Simulation summary

| Crystal | System | Theory | Remark | Result |
|---|---|---|---|---|
| amorphous InGaZnO4 of low density (4.75 g/cm³) | In atom (bonded to 6 O at 2.09 to 2.39 Å), defect-free, quenched sample 7 | HSE06 on r2SCAN geometries | such values missed their lab check, which had only other elements; a learned potential made the glass | ¹¹⁵In nuclear quadrupole coupling constant (C_Q) -238 MHz |
| α-cristobalite SiO2 (101) with silanol number αOH = 4.9 nm⁻² (single silanols) | C atom (in C6H19BHfN3O2; bonded to 3 H and N; one of 6 alike) of the adsorbed product of the step B-O-H* + Hf(NMe2)4 → B-O-Hf(NMe2)3* + HNMe2 (earlier: BCl3 binds at O-H and loses Cl as HCl, then H2O replaces the grafted group's Cl with OH, releasing HCl (twice)), surface concentration Γ = 0.61 nm⁻² | r2SCAN ΔSCF on r2SCAN+rVV10 geometries | not checked against measurements; the product may have lower forms | ΔEB(C 1s) vs. C bonded to 3 H and 1 N in Hf(NMe2)4(g) -0.22 eV; C 1s binding-energy shift excluding final-state relaxation (reference: C bonded to 3 H and N in the gas-phase Hf(NMe2)4 precursor) 0.24 eV; screening contribution ΔE_scr to the C 1s XPS shift from C with 3 H and one N as nearest neighbours in Hf(NMe2)4 vapour -0.46 eV |
| Si(110):H (1 H per top Si) | etch step Cl2(g) → Cl (on a further Si) + Cl (on the site's own Si and its neighbour H), with the surface's Si-H (the named bond) parted (the first reaction of Cl2 near the Si-H end group's bond of (*Si)(*SiH)2SiH), periodic slab with a lateral area of 1.25 nm² | RPBE//r2SCAN+rVV10 | r2SCAN+rVV10 missed its lab check on barriers; a lower path may exist; another bond may react more easily | reaction barrier measured from the adsorbed initial state 0.65 eV; barrier height relative to the separated reactants 0.67 eV; reverse barrier height 0.60 eV |
| free-standing α-Al2O3(10-10) slab (corundum, R-3c) with 12 cation layers | 2 adsorbed NH3 per face per 62 Å² surface unit cell, indices based on a 4.8 × 4.8 × 13.0 Å unit cell | r2SCAN on r2SCAN+rVV10 geometries | not checked against measurements; sensitive to the arrangement of H | magnitude of the vacuum-level offset between the two faces 0.00 eV |